Calculated properties

a mean-field microkinetic model on RPBE//rev-vdW-DF2 (worse than guessing on published processes) run on two-step thermal ALD of TiSi2 (TiI4 → Si3H8) on the Si-terminated (021) face of C49-TiSi2 (axis convention a < c < b), doses: 10 Pa for 2 s then 100 Pa for 10 s, with 5 s purges (remark: this model missed its lab check; some by-products' volatility is assumed; no growth of TiSi2; that may be false, as this functional puts deposition too far uphill; not yet steady) finished: net Si gain per ALD cycle at a substrate temperature of 200 °C = 0.00 atoms/nm², net Ti gain per ALD cycle at a substrate temperature of 200 °C = -0.013 atoms/nm²
a mean-field microkinetic model on r²SCAN+rVV10//rev-vdW-DF2 (worse than guessing on published processes) run on thermal ALD of TaSi2 on Si-terminated TaSi2(10-12) from Ta(N(CH3)2)5, then Si2H6, doses: 10 Pa for 2 s then 100 Pa for 10 s, with 5 s purges (remark: this model missed its lab check; the model has no sink for the precursor's carbon, so any that stays limits growth; saturation is unsure, as dense layers rebuild the surface; no growth of TaSi2, with solid SiC favoured; that may be false, as this functional puts deposition too far uphill; not yet steady) finished: net Si gain per ALD cycle at a substrate temperature of 400 °C = 0.00 atoms/nm², net Ta gain per ALD cycle at a substrate temperature of 400 °C = 0.00 atoms/nm²
a mean-field microkinetic model on optB88-vdW//rev-vdW-DF2 (worse than guessing on published processes) run on thermal ALD of WSi2 on the Si-terminated (112) face of WSi2 in its tetragonal structure (WCl5 pulse then SiH3N(CH3)2 pulse), doses: 10 Pa for 2 s then 100 Pa for 10 s, with 5 s purges (remark: this model missed its lab check; some by-products' volatility is assumed; saturation is unsure, as dense layers rebuild the surface; no growth of WSi2, with solid WC favoured; that may be false, as this functional puts deposition too far uphill; not yet steady) finished: net Si gain per ALD cycle at a substrate temperature of 100 °C = 0.00 atoms/nm², net W gain per ALD cycle at a substrate temperature of 100 °C = 0.00 atoms/nm²
a mean-field microkinetic model on RPBE//rev-vdW-DF2 (worse than guessing on published processes) run on thermal ALD TiSi (substrate: TiSi(210) with b < c < a, termination: Si, pulse order: TiCl4, SiH3N(CH3)2), doses: 10 Pa for 2 s then 100 Pa for 10 s, with 5 s purges (remark: this model missed its lab check; saturation is unsure, as dense layers rebuild the surface; no growth of TiSi; that may be false, as this functional puts deposition too far uphill; the amount may depend on the film's assumed reach) finished: net Si gain per ALD cycle at a substrate temperature of 400 °C = 0.00 atoms/nm², net Ti gain per ALD cycle at a substrate temperature of 400 °C = 0.00 atoms/nm²